Relaxed structures from a DFT study of As on Si's site next to Sb on Si's site in Si (Fd-3m)

They can include metastable forms and reference structures, such as a clean host or a free molecule. Learned potentials proposed many of the starting structures, and made any amorphous part.

A periodic cell (AsSbSi214, charge +1, net moment 1 μB), relaxed in HSE06:
216
Lattice="16.3327 0 0 0 0 16.3327 0 -16.3327 0" pbc="T T T"
Si 0.677 -15.644 0.687
Si 6.12 -15.647 0.683
Si 11.56 -15.645 0.69
Si 3.4 -12.925 0.684
Si 8.841 -12.924 0.686
Si 14.284 -12.921 0.69
Si 0.677 -10.203 0.685
Si 6.121 -10.204 0.684
Si 11.564 -10.202 0.686
Si 3.402 -7.484 0.682
Si 8.843 -7.482 0.684
Si 14.286 -7.481 0.683
Si 0.677 -4.762 0.684
Si 6.124 -4.762 0.682
Si 11.564 -4.761 0.684
Si 3.401 -2.037 0.684
Si 8.842 -2.037 0.685
Si 14.284 -2.037 0.687
Si 4.761 -14.285 2.043
Si 10.202 -14.284 2.049
Si 15.647 -14.284 2.045
Si 2.039 -11.561 2.04
Si 7.482 -11.564 2.045
Si 12.923 -11.563 2.049
Si 15.646 -8.85 2.037
Si 4.761 -8.843 2.045
Si 10.203 -8.842 2.045
Si 2.039 -6.125 2.04
Si 7.482 -6.122 2.045
Si 12.924 -6.122 2.043
Si 4.764 -3.4 2.04
Si 10.2 -3.4 2.04
Si 15.646 -3.401 2.041
Si 2.04 -0.674 2.041
Si 7.489 -0.674 2.037
Si 12.923 -0.675 2.045
Si 3.403 -15.648 3.4
Si 8.844 -15.647 3.407
Si 14.285 -15.645 3.403
Si 0.675 -12.916 3.396
Si 6.122 -12.926 3.405
Si 11.563 -12.924 3.408
Si 3.402 -10.206 3.403
Si 8.843 -10.204 3.406
Si 14.286 -10.205 3.407
Si 0.681 -7.501 3.387
Si 6.122 -7.483 3.405
Si 11.566 -7.483 3.405
Si 3.404 -4.764 3.398
Si 8.845 -4.762 3.403
Si 14.287 -4.764 3.4
Si 0.679 -2.04 3.394
Si 6.14 -2.042 3.387
Si 11.555 -2.036 3.396
Si 2.045 -14.268 4.747
Si 15.646 -6.152 4.735
Si 12.908 -3.406 4.747
Si 4.792 -0.674 4.735
Si 7.484 -14.285 4.766
Si 12.926 -14.287 4.768
Si 4.763 -11.564 4.764
Si 10.203 -11.564 4.768
Si 15.648 -11.565 4.768
Si 2.039 -8.848 4.763
Si 7.482 -8.843 4.766
Si 12.924 -8.845 4.766
Si 4.761 -6.122 4.766
Si 10.203 -6.124 4.764
Si 2.039 -3.4 4.751
Si 7.487 -3.4 4.763
Si 10.205 -0.676 4.768
Si 15.651 -0.679 4.754
Si 0.666 -15.618 6.094
Si 6.127 -15.648 6.124
Si 11.565 -15.642 6.13
Si 3.401 -12.921 6.126
Si 8.843 -12.925 6.127
Si 14.281 -12.926 6.13
Si 0.677 -10.203 6.126
Si 6.124 -10.206 6.125
Si 11.564 -10.204 6.127
Si 3.404 -7.49 6.123
Si 8.845 -7.484 6.125
Si 14.287 -7.488 6.124
Si 0.695 -4.808 6.079
Si 6.129 -4.764 6.123
Si 11.56 -4.761 6.126
Si 3.448 -2.056 6.079
Si 8.843 -2.037 6.126
Si 14.257 -2.027 6.094
Si 15.535 -3.54 7.348
Si 2.179 -0.563 7.348
Si 4.78 -14.268 7.482
Si 10.202 -14.284 7.492
Si 15.658 -14.276 7.494
Si 2.041 -11.56 7.486
Si 7.487 -11.561 7.488
Si 12.923 -11.562 7.492
Si 4.764 -8.848 7.488
Si 10.2 -8.847 7.488
Si 15.646 -8.846 7.487
Si 2.039 -6.137 7.488
Si 7.487 -6.125 7.488
Si 12.908 -6.14 7.482
Si 4.776 -3.4 7.488
Si 10.199 -3.401 7.486
Si 7.486 -0.674 7.487
Si 12.916 -0.686 7.494
Si 14.202 -15.563 8.831
Si 0.679 -7.493 8.848
Si 6.14 -7.501 8.846
Si 3.448 -4.808 8.832
Sb 0.768 -2.129 8.759
Si 6.133 -2.04 8.848
Si 3.433 -15.618 8.861
Si 8.84 -15.644 8.85
Si 0.675 -12.91 8.852
Si 6.131 -12.916 8.852
Si 11.544 -12.905 8.851
Si 3.401 -10.203 8.85
Si 8.842 -10.203 8.85
Si 14.284 -10.201 8.85
Si 11.555 -7.491 8.852
Si 8.843 -4.762 8.85
Si 14.257 -4.794 8.861
Si 11.549 -2.036 8.852
Si 2.033 -14.276 10.201
Si 7.482 -14.284 10.212
Si 12.886 -14.247 10.237
Si 4.759 -11.565 10.211
Si 10.193 -11.553 10.218
Si 15.644 -11.555 10.216
Si 7.489 -8.85 10.214
Si 2.04 -8.846 10.213
Si 12.923 -8.843 10.212
Si 4.792 -6.152 10.213
Si 10.205 -6.119 10.211
Si 15.651 -6.134 10.208
Si 7.486 -3.401 10.213
Si 12.916 -3.394 10.201
Si 4.773 -0.679 10.208
Si 10.195 -0.672 10.216
Si 2.179 -3.54 10.325
As 15.519 -0.547 10.34
Si 6.124 -15.645 11.575
Si 11.545 -15.64 11.58
Si 3.397 -12.926 11.578
Si 8.837 -12.921 11.576
Si 14.279 -12.906 11.58
Si 0.677 -10.201 11.576
Si 6.12 -10.205 11.574
Si 11.56 -10.198 11.576
Si 3.403 -7.488 11.572
Si 8.844 -7.481 11.574
Si 14.285 -7.484 11.575
Si 0.666 -4.794 11.603
Si 6.127 -4.764 11.572
Si 11.565 -4.758 11.578
Si 3.433 -2.027 11.603
Si 8.84 -2.037 11.576
Si 0.696 -15.563 11.657
Si 14.202 -2.057 11.657
Si 4.759 -14.287 12.933
Si 10.192 -14.278 12.942
Si 2.035 -11.562 12.937
Si 7.478 -11.563 12.937
Si 12.918 -11.553 12.942
Si 4.761 -8.845 12.935
Si 10.202 -8.839 12.937
Si 15.647 -8.843 12.936
Si 7.484 -6.122 12.936
Si 12.926 -6.12 12.933
Si 10.202 -3.396 12.937
Si 15.658 -3.394 12.944
Si 2.033 -0.686 12.944
Si 7.482 -0.675 12.936
Si 15.622 -14.247 12.974
Si 2.045 -6.14 12.952
Si 4.78 -3.406 12.952
Si 12.886 -0.65 12.974
Si 3.397 -15.642 14.295
Si 8.837 -15.645 14.3
Si 14.279 -15.64 14.315
Si 0.676 -12.905 14.316
Si 6.119 -12.924 14.296
Si 11.561 -12.922 14.299
Si 3.4 -10.204 14.295
Si 8.841 -10.202 14.296
Si 14.284 -10.198 14.3
Si 0.675 -7.491 14.305
Si 6.122 -7.483 14.294
Si 11.563 -7.48 14.296
Si 3.401 -4.761 14.299
Si 8.843 -4.761 14.295
Si 14.281 -4.758 14.295
Si 0.675 -2.036 14.31
Si 6.131 -2.036 14.305
Si 11.544 -2.037 14.316
Si 2.035 -14.284 15.658
Si 7.478 -14.284 15.658
Si 12.918 -14.278 15.667
Si 4.759 -11.564 15.656
Si 10.201 -11.562 15.659
Si 15.642 -11.553 15.667
Si 2.039 -8.847 15.66
Si 7.482 -8.842 15.657
Si 12.923 -8.839 15.658
Si 4.763 -6.124 15.656
Si 10.203 -6.12 15.656
Si 15.648 -6.119 15.655
Si 2.041 -3.401 15.661
Si 7.487 -3.4 15.66
Si 12.923 -3.396 15.658
Si 4.759 -0.676 15.655
Si 10.193 -0.67 15.667
Si 15.644 -0.672 15.665
